Computed values

transition-state theory on optB88-vdW//r2SCAN+rVV10 predicts that the reaction O-H* + Hf(OtBu)4 → O-Hf(OtBu)3* + tBuOH (Hf(OtBu)4 = tetrakis(tert-butoxo)hafnium) at a full inhibitor layer of bis(dimethylamino)dimethylsilane (bound by SiMe2(NMe2)2 + H* → SiC4H12N* + C2H7N; 2.1 per nm²), less one molecule per cell, on amorphous SiO2 with 4.1 OH per nm² (1.45 nm² cell, gas at 10 Pa) (remark: not checked against measurements; crowded by its periodic images; one patch of a glass that a learned potential made; the reference layer relaxed to a lower form; the slab has a lower form; with estimated vibrations) has a Arrhenius activation energy of the reaction from the adsorbed state (250 °C) of 0.54 eV and a log10 of the rate constant of the reaction from the adsorbed state in s⁻¹ (250 °C) of 6.4.

transition-state theory on ωB97M-V//r2SCAN+rVV10 predicts that the reaction N-H* + HfCl4 → N-HfCl3* + HCl on a-Si3N4 slab terminated by NH2 (4.3 nm⁻²) and NH (4.3 nm⁻²) (10 Pa gas pressure, 1.16 nm² cell) (remark: r2SCAN+rVV10 missed its lab check on sticking probabilities; its edge-sharing tetrahedra may be unusually reactive; one patch of a glass that a learned potential made; the slab has a lower form) has a Arrhenius activation energy of the reaction from the adsorbed state (250 °C) of 0.84 eV, a log10 of the rate constant of the reaction from the adsorbed state in s⁻¹ (250 °C) of 3.9, a log10 of the reverse rate constant in s⁻¹ (250 °C) of 12.1 and a log10 of the reaction probability per collision (250 °C) of 0.0.